formula  system  theory  O–H distance for the bond involving the most positive hydrogen atom [Å]  ZPE correction [kJ mol⁻¹]  CN(Ga)
aqueous species Ga(C3H4N2)2(H2O)4³⁺  octahedral, singlet, ligand bound by 2 ring N, protonated at ring N ×2; ligand, in any protonation state: imidazole  B3LYP-D4/C-PCM with no outer waters  0.973  654.7  6